First-principles data

GGA-PBEsol gives Zr₂WGe₆ [C222] a density of states within about 0.2 eV of the Fermi energy of 0.271 states/eV per atom.

Measurements on FeS (hexagonal) find an ordered moment of 4 μB (for Fe, neutron diffraction). PBE+D2 gives FeS (iron monosulfide) [Fm3̄m] (remark: not the ground state) a density of states within about 0.2 eV of the Fermi energy of 1.474 states/eV per atom, a mean Fermi speed of 3.064 10⁵ m/s, a spin polarization ratio near the Fermi energy of -67.42 % and a highest spin magnetic moment among all atomic sites of 2.809 μ_B.